formula; symmetry; method; remark; result
Pb3Te2Cl2; C2/m; r²SCAN+rVV10; -; cell volume per atom 35.0 Å³/atom
tetragonal Ir₂AgB₂; I4/mmm, tetragonal; r²SCAN; -; "L* (CIELAB colour) 81; a* (CIELAB colour) 2; b* -2; C* value in CIELAB color space 2"
monoclinic Sc₃Zr₂TiN₆; C2/m, monoclinic; r²SCAN; metallic, and in good metals electrons carry most of the heat; "Pugh's ductility index (B/G) 1.35; longitudinal elastic wave velocity (vl) 9.28 km s⁻¹; transverse acoustic velocity 5.66 km s⁻¹; average sound speed v_avg 6.25 km s⁻¹; T_Debye 830 K; minimum lattice contribution to the thermal conductivity 2.3 W/mK"
cubic Sr₂Si; Fm-3m, cubic; r²SCAN; -; "convex hull distance ΔE_hull 6 meV per atom; energy of cohesion 3.21 eV per atom; mass per unit volume 3.04 g/cc"